DFT results

crystal	symmetry	system	theory	remark	result
Ru₅Ti	Cmmm, #65	-	r2SCAN	-	ΔEf -0.12 eV atom⁻¹
SnCaAs₂O₈	C2/m, #12	-	r2SCAN	-	lowest zone-center optical phonon frequency (negative if imaginary) 32.22 cm^-1
Ta2W2S7Se	P3m1	-	HSE06+D3(BJ)	-	mean atomic volume 17.8 Å³ per atom
LiNa₃Cs₂As₂	Pm, #6	-	PBEsol	-	ΔEf -0.40 eV atom⁻¹
CaSrPBr	R3m, #160	-	PBEsol	-	isotropically averaged refractive index n(λ → ∞) 2.409
SAt	P1̄, #2	-	r2SCAN+rVV10	-	computed energy gap 1.33 eV
PtCs₂F₄Cl₂	I4/mmm, #139	-2% [001] uniaxial strain	r2SCAN	-	mean atomic volume 22.6 Å³ per atom
Cd₅SeTe₄	Imm2, #44	-	PBEsol	without LO-TO splitting	maximum zone-center phonon frequency (no LO-TO splitting) 179 cm^-1